* BaCa2MgSi2O8 (space group P-3): DFT-HSE06 E_form -3.14 eV per atom
* ordered Ba0.5Sr0.25Ca0.25Se0.75S0.25 (space group Pm): PET-MAD-S 1.6 (machine-learned potential) E_form -2.39 eV per atom
* ZnAg2Sc (space group P4mm): DFT-PBEsol E_form -0.20 eV per atom
* ZrSe2Br2 (space group P-1), isolated sheet, 1 layer: PET-MAD-S 1.6+D3(BJ) (machine-learned potential) E_form -1.35 eV per atom
* Cs2K2CdAs2 (space group R-3m): DFT-r2SCAN E_form -0.55 eV per atom
* Ga2NiHf6 (space group P-62m): DFT-r2SCAN E_form -0.43 eV per atom
* Al2Ga5N5As2 (space group Cm): PET-MAD-S 1.6 (machine-learned potential) E_form -0.55 eV per atom
* Sn2Si5GeC2 (space group Cm): DFT-PBEsol E_form 0.32 eV per atom
* SnSi5C2 (space group Pmm2): DFT-r2SCAN E_form 0.56 eV per atom
* AgMgCl3 (space group P-31m): DFT (LDA) (remark: doubtful: it includes the strain energy of another functional's geometry) E_form -1.47 eV per atom
* ordered HgGe0.5Si0.5P2 (space group I-4): MACE-MPA-0+D3(BJ) (machine-learned potential) E_form 0.00 eV per atom
* ordered Sc4Al0.5In0.5BiN2 (space group Imm2): DFT-HSE06 (remark: doubtful: it includes the strain energy of another functional's geometry) E_form -1.24 eV per atom
* orthorhombic NbSrO3: r²SCAN+D3(BJ)-ATM E_form -3.13 eV per atom
* ordered Zr0.5Ti0.5Ta6W (space group Fm-3): PET-MAD-S 1.6 (machine-learned potential) E_form 0.06 eV per atom
* Au2Pt3Cr3 (space group Cmmm): DFT-r2SCAN (remark: not the ground state) E_form -0.15 eV per atom
* TiNa2TeO6 (space group R-3): N12 (remark: doubtful: it includes the strain energy of another functional's geometry) E_form -1.89 eV per atom
* ordered KInAs0.25P0.75 (space group P1): r²SCAN+D3(BJ) E_form -0.55 eV per atom
* Mo2NiCrB2 (space group Pnc2): DFT-HSE06 (remark: doubtful: it includes the strain energy of another functional's geometry) E_form -0.03 eV per atom
* BiSn3Au6 (space group Cmc2_1): DFT-r2SCAN E_form -0.01 eV per atom
* InTi3S6 (space group R-3): r²SCAN+D3(BJ)-ATM E_form -1.45 eV per atom
* RuNiCaGe2 (space group I-4m2): optB86b-vdW (remark: doubtful: it includes the strain energy of another functional's geometry) E_form -0.54 eV per atom
* ordered Ba0.5Sr0.5CaSn (space group Pmn2_1): DFT-HSE06 E_form -0.75 eV per atom
* Ga6AsN5 (space group P31m): PET-MAD-S 1.6 (machine-learned potential) E_form -0.47 eV per atom
* Bi2BaO4 (space group R-3m): r²SCAN+rVV10 (remark: doubtful: it includes the strain energy of another functional's geometry) E_form -1.81 eV per atom